Calculated properties

crystal	space group	system	method	result
trigonal Cd$_2$HgTe$_3$	P3m1, no. 156	mercury-site thallium ($\mathrm{Tl_{Hg}}$), 1 of 4 replaced	HSE06	theoretical energy gap between occupied and unoccupied states 0.000 eV
cubic AgLi$_4$Na$_3$Se$_4$	P$\bar{4}$3m, no. 215	-	PET-OMat-S (machine-learned potential)	formation enthalpy -1.0 eV atom⁻¹
HfSnS4	-	(110) film, about 8 Å thick ({100} on the underlying cubic axes), with Se for the outermost S	PBEsol	VBM depth below vacuum 6.0 eV
trigonal BeMgO$_2$	P3m1, no. 156	(11$\bar{2}$0) face, 4.5 Å thin film	LDA	VBM depth below vacuum 5.8 eV